First-principles data

Formula	Space group	Functional	Result
monoclinic Bi3MnSe6	#11	r2SCAN+rVV10	sizes of spin moments (with spin-orbit coupling, Mn) 3.90 μB; net spin moment (with spin-orbit coupling) 3.97 μB per formula unit
orthorhombic YCmZr2O7	#74	r²SCAN	sizes of spin moments (with spin-orbit coupling, Cm) 6.23 μB